According to DFT (PBE), PtPdZn$_2$ (space group No. 47) has a total density of states (TDOS) at E$_F$ of 0.198 states/eV per atom and a Fermi-surface average of v$_F$ of 11.24 10⁵ m/s.
According to PBE+rVV10L, ordered Ge$_{0.375}$Si$_{0.625}$ (space group No. 156) (-3% biaxial strain in the (0001) plane) has a calculated E$_g$ of 0.0 eV.
At the PBE+D4 level, Ga2AlP3 (space group P3m1) (-1.2% biaxial strain in the (0001) plane) shows a calculated E$_g$ of 1.4 eV.
At the PBE+U level, A-site-ordered perovskite DyMn$_4$Cu$_3$O$_{12}$ shows an a of 7.415 Å.
Experiment gives SrRuO3 (GdFeO3-type orthorhombic perovskite, Pnma) a saturation moment per atom of 0.32 μB (approximate). At the DFT (LDA) level, cubic SRO (space group No. 221) (remark: doubtful) shows a total magnetic moment per atom of 0.2 μB/atom.
Experiment gives unstrained AgBr (Fm-3m) an electron mass of 0.289 m_e. At the AM05 level, rock-salt silver(I) bromide (space group No. 225) (-1% biaxial strain in the (111) plane) shows a m$_e$* of 0.19 m_0.
At the PET-OMat-S (machine-learned potential) level, YScAlN$_3$ (space group No. 65) shows a cell volume per atom of 12 A^3/atom.
At the optB88-vdW level, Cr2CoGa (space group Fm-3m) (at 6 GPa) shows a total magnetic moment per atom of 1.4 μB/atom.
At the PET-OMAD-S (machine-learned potential) level, HfZr2TaSi4 (space group Pmmm) shows a formation energy per atom of -0.5 eV per atom.
According to HSE06@PBE, Cs$_2$LiInCl$_6$ (space group No. 123) (+2.4% uniaxial strain along [110]) has a calculated E$_g$ of 2.3 eV.
According to PET-OMAD-S (machine-learned potential), In$_4$Ga$_2$P$_3$Sb$_3$ (space group No. 156) has a formation energy per atom of -0.1 eV per atom.
According to SevenNet-l3i5 (machine-learned potential), MgCu$_2$O$_4$ (space group No. 88) (at 3 GPa) has a cell volume per atom of 10 A^3/atom.